Simulation summary

With r²SCAN, we obtain for CeIrAl$_4$Si$_2$ (space group P4/mmm, tetragonal) a field gradient Vzz (Si) of -0.20 ×10²¹ V/m² and a field gradient's asymmetry (Si) of 0.66.
Calculations on interstitial O in LuBiO3 (space group C2/c) (in the growth that favours it most) with r2SCAN with HSE06 band edges yield a formation energy with Fermi level at valence band top (charge +2) of -0.04 eV.
Calculations on amorphous Ge$_{17}$Sb$_{36}$Te$_{47}$ with r2SCAN with HSE06's shift (remark: a learned potential made the glass; this method failed a lab check: Tauc gap, between like materials) yield a computed Tauc gap of 0.499 eV.
With HSE06 with spin–orbit coupling, we obtain for half-Heusler TiIrSb (space group F-43m) a undoped Seebeck coefficient with scattering by density of states (900 K) of 457 μV/K.
Calculations on La on Hg's site in HgCdO2 (space group C2/m) (in equilibrium with the phases into which the crystal would decompose) with r2SCAN with HSE06 band edges (remark: further charges may be stable; The perfect crystal gains by a distortion that a defect or a carrier set off in the larger supercell, so it is probably unstable at 0 K, and these numbers are for the undistorted form) yield a formation energy with Fermi level at valence band top (charge +1) of 1.56 eV.
With r2SCAN+rVV10, we obtain for 193Ir Mössbauer spectroscopy of Ba$_4$IrBr$_4$ (space group C2/m, monoclinic) a quadrupole splitting (Ir) of 3.95 mm/s, a field gradient Vzz (Ir) of 25.4 ×10²¹ V/m² and a field gradient's asymmetry (Ir) of 0.21.
Calculations on PaOBr (space group P2/m, monoclinic) with r2SCAN+rVV10 yield a mean Bader basin volume (Pa) of 20.7 Å³, a mean Bader basin volume (O) of 11.5 Å³ and a mean Bader basin volume (Br) of 34.3 Å³.
With HSE06 with spin–orbit coupling, we obtain for free carriers (electrons) in Ba$_3$AlSb$_3$ (space group Cmce, orthorhombic) a Seebeck coefficient at 300 K (doping 1e+21 per cm³) of -36 μV/K.
Calculations on a vanadium dopant on a niobium site in Ba$_2$GaNbO$_6$ (space group Fm$\bar{3}$m, cubic) (defect formation energy minimized over growth conditions) with r2SCAN with HSE06 band edges (remark: further charges may be stable) yield a formation energy with Fermi level at valence band top (charge +2) of -0.06 eV, a formation energy with Fermi level at valence band top (charge 0) of 1.82 eV, a formation energy with Fermi level at valence band top (charge -1) of 4.73 eV, a formation energy with Fermi level at valence band top (charge -2) of 8.23 eV and a formation energy with Fermi level at valence band top (charge -3) of 12.74 eV.
With r2SCAN with HSE06 band edges, we obtain for the point defect F$_\text{S}$ in RbCu$_2$VS$_4$ (space group Ama2, orthorhombic) (at (0.25, 0.3, 0.51) on the 4b Wyckoff position) (remark: further charges may be stable) a transition level above valence band (0/-1) of 1.77 eV and a transition level below conduction band (0/-1) of 0.38 eV.
Calculations on AuIn (space group Cmcm, orthorhombic) with r²SCAN yield a field gradient Vzz (Au) of 14.7 ×10²¹ V/m², a field gradient's asymmetry (Au) of 0.04, a quadrupole coupling size (Au) of 195 MHz and a highest NQR line (Au) of 97.3 MHz.
With r2SCAN+rVV10 with HSE06 band edges, we obtain for a film of C2/c GdNbO$_4$(110) on Cmcm CaPtO$_3$(001) (remark: 4f levels left out) a valence offset (film less substrate) of -0.82 eV and a conduction offset (film less substrate) of 1.27 eV.
With r²SCAN, we obtain for Cu$_2$ZnSiTe$_2$S$_2$ (space group C2, monoclinic) a hole polaron mass of 1.0 m_e.
With HSE06+D3, we obtain for spinel LiTi$_2$O$_4$ a formation energy of -3.00 eV/atom.
Calculations on free carriers (electrons) in 6-MnP$_4$ (space group P$\bar{1}$, triclinic) with r2SCAN with spin–orbit coupling (remark: The undoped crystal's own electrons and holes change the coefficient by 10 μV/K or more up to 10¹⁸ per cm³ at 600 K and up to 10²⁰ at 900 K, and the second set's often at heavier doping and lower temperature too. Those values, of which some even have their sign reversed, hang on the gap, and on giving electrons and holes the same relaxation time. r2SCAN usually makes a gap too narrow) yield a highest power factor over relaxation time (300 K) of 9.7 ×10¹⁰ W/(m K² s) and a highest power factor over relaxation time (600 K) of 16 ×10¹⁰ W/(m K² s).
With r2SCAN+rVV10 with HSE06 band edges, we obtain for the point defect Hg$_\text{i}$ in MgHg$_2$Se$_3$ (space group Imm2, orthorhombic) (defect formation energy minimized over growth conditions) (remark: further charges may be stable) a formation energy with Fermi level at valence band top (charge +2) of -0.65 eV, a formation energy with Fermi level at valence band top (charge +1) of 0.29 eV and a formation energy with Fermi level at valence band top (charge 0) of 1.26 eV.